DFT results

HSE predicts that Rb5HBr3F (Cm) has an E_f of -1.70 eV atom⁻¹.

PET-OMat-S (machine-learned potential) predicts that Sn3SSeTe (P3m1) has a bulk modulus of 32 GPa.

HSE gives KIF2 (P6_3/mmc) (-1.5% biaxial strain in the (10-10) plane) a softest optical mode frequency at q = 0 (negative if unstable) of -26.95 cm^-1.

AFQMC gives CsNa2CuO2 (I4/mmm) a crystal binding energy relative to isolated atoms of 3.240 eV atom⁻¹.

r²SCAN gives GaAlN2 (R3m) a softest optical mode frequency at q = 0 (negative if unstable) of 186.5 cm^-1, an orientation-averaged phonon thermal conductivity at 300 K of 155.3 W m⁻¹ K⁻¹, an in-plane (⊥ c) lattice thermal conductivity at 300 K of 174.1 W m⁻¹ K⁻¹, a c-axis lattice thermal conductivity at 300 K of 117.6 W m⁻¹ K⁻¹ and an average lattice thermal conductivity of the isotopically pure crystal at 300 K of 168.7 W m⁻¹ K⁻¹.

TASK gives Rb3AuI4 (Cmmm) a hole eff. mass (directional harmonic avg.) of 1.499 m0.

r²SCAN gives Mg2STe (P3m1) (remark: without LO-TO splitting) a highest-frequency Γ mode without LO–TO splitting of 349 cm^-1.

SevenNet-0 (machine-learned potential) predicts that Ba4SbBiO (I4mm) (remark: without LO-TO splitting) has a highest-frequency Γ mode without LO–TO splitting of 208 cm^-1.

HSE gives V5Mo2 (I4/mmm) an average DOS within approximately ±0.2 eV of the Fermi level of 0.913 states/eV per atom.

GGA-PBEsol gives La3GaO6 (Cmc21) (at 12 GPa) a softest optical mode frequency at q = 0 (negative if unstable) of 63.99 cm^-1, a ⟨ε∞⟩ of 4.484 and a long-wavelength index of refraction (isotropic average) of 2.118.

HSE predicts that Al2PSbO8 (Cmmm) has a calculated minimum direct band gap of 3.978 eV.

MACE-MPA-0 (machine-learned potential) predicts that rock-salt zirconium nitride (Fm-3m) (-2.4% biaxial strain in the (111) plane) (remark: without LO-TO splitting) has a highest-frequency Γ mode without LO–TO splitting of 440 cm^-1.

HSE predicts that Ba2AgAuO4 (C2/m) has an E_f of -1.45 eV atom⁻¹.

HSE06+D3 predicts that NBrCl (P-1) has a calculated band-gap energy of 3.26 eV.

DD-r2SCANH predicts that MgTl2SiTe4 (I-42m) (+3% uniaxial strain along [100]) has a calculated band-gap energy of 1.47 eV.

DFT-LDA gives Sr2Pd (Fm-3m) a calculated band-gap energy of 0.00 eV.